First-principles data

In$_{3}$GaAs$_{4}$ [P2/m], at a pressure of 6 GPa / r²SCAN / cell volume per atom 20.7 Å3/atom
Sn$_{2}$ScY [Amm2] / r2SCAN+SOC / cell volume per atom 25.7 Å3/atom
GaAgSr$_{2}$ [Fm$\bar{3}$m] / PBEsol+SOC / density of states within about 0.2 eV of the Fermi energy 0.795 states/eV per atom / mean Fermi speed 4.210 10⁵ m/s
CdCaF$_{4}$ [I4$_{1}$/amd] / r²SCAN / static k value 7.6
IrSb$_{3}$ [Im$\bar{3}$], (111) biaxial strain, ε = -2.4% / SOGGA / ΔE vs. the undeformed cell 19.07 meV atom⁻¹ / average in-plane stress (tensile positive) -5.295 GPa
AlWTaTi [P4mm] / r²SCAN / ρ(300 K) 49.3 μΩ-cm
Co$_{2}$NbTaSi$_{2}$ [P$\bar{4}$m2] / GAM / cell volume per atom 14.4 Å3/atom
Zn2HfTiN4 [P2/m] / r²SCAN / conduction-band effective mass 0.74 mₑ
Pd$_{2}$SrP$_{4}$ [I4/mmm] / PBEsol / compression modulus 105 GPa
AlGaBeSe$_{4}$ [I$\bar{4}$], (001) biaxial strain, ε = +1.6% / B3LYP+SOC / cell volume per atom 24.0 Å3/atom
Sn$_{2}$STe [R$\bar{3}$m], at a pressure of 2 GPa / LDA (remark: without LO-TO splitting) / highest Γ-point phonon frequency 170 cm⁻¹
AlRuBa$_{2}$O$_{6}$ [Fm$\bar{3}$m], [110], [001] shear strain component = +3% / HSE06 (remark: not the ground state) / total magnetic moment per atom 0.30 Bohr magnetons per atom
Sn$_{3}$CoFe$_{2}$ [Cmmm] / WC (remark: doubtful: the result may owe much to the strain of another method's geometry) / total magnetic moment per atom 0.60 Bohr magnetons per atom
CdIn2SiAs4 [I-42m] / SG4 (remark: doubtful: the gap is so narrow that the bands may be inverted) / harmonic mean of the directional hole effective masses 0.061 mₑ
PtTiSSe$_{3}$ [P3m1] / rVV10 (remark: without LO-TO splitting) / highest Γ-point phonon frequency 305 cm⁻¹
CdMg$_{2}$C$_{3}$N$_{6}$ [C2/m] / PET-OMAD-S (machine-learned potential) / Voigt–Reuss–Hill shear modulus 28.81 GPa / aggregate Young's modulus Y (VRH) 78.73 GPa / frequency of the highest optical mode at Γ in the computed cell 2085 cm⁻¹ / MgCN$_{2}$–CdCN$_{2}$ mixing energy (R$\bar{3}$m endmembers as reference) 0.941 meV atom⁻¹ / Poisson's ratio ν$_{H}$ in the Hill approximation 0.366 / polycrystalline longitudinal elastic wave velocity v$_{l}$ 6.361 km s⁻¹